Fe2 Mn1 Pt9 [P4/mmm] by hybrid DFT (HSE06) (remark: not the ground state) => density of states within about 0.4 eV of the Fermi level 0.366 states/eV per atom, spin polarisation near the Fermi level 4.15 %, largest spin moment on one atom 4.352 μB
Cd1 Ni6 Zn1 [P-6m2] by DFT (PBEsol) => net moment 0.28 μB per atom
C2 Pt1 U2 [I4/mmm] by DFT (r2SCAN) (remark: doubtful) => shear modulus (Hill average) 69.09 GPa, Young's modulus (Hill average) 180.6 GPa, elastic constant C11 228.5 GPa, elastic constant C12 119.0 GPa, elastic constant C13 86.96 GPa, elastic constant C33 380.1 GPa
Ba2 O5 W1 [Pnma], (001)-plane biaxial strain: +1% by DFT (PBEsol) => volume 15.2 Å³ per atom
BaSrCa2Bi2O [I4mm], on the lattice of BaSrCa2Sb2O by DFT (PBEsol) => hole mass (harmonic mean over directions) 0.142 m_e
Ba3RuFe2Se9 [P-3m1] by DFT (PBEsol) => net moment 0.62 μB per atom
Co1 Mn2 Pd3 Pt2 [Amm2], under 10 GPa pressure by PBEsol+DMFT => largest lasting moment of a d shell in the paramagnet 3.788 μB, largest instantaneous moment of a d shell 3.914 μB
body-centered cubic V, +2.25% [111] uniaxial strain by DFT (r2SCAN) => lattice constant a 2.986 Å, density 6.359 g/cm³, mean distance to the nearest neighbour 2.567 Å, shortest distance from V to its first shell of neighbours 2.567 Å, longest distance from V to its first shell of neighbours 2.642 Å, mean transverse strain -1.014 % [experimental value: unstrained V (Im-3m): density 6.1 g/cm³ (293 K); unstrained V (bcc, Im-3m): a = 3.04 Å (298 K)]